Computed values

quartz-type BAsO4 / HSE06 hybrid DFT / calculated band gap: 6.6 eV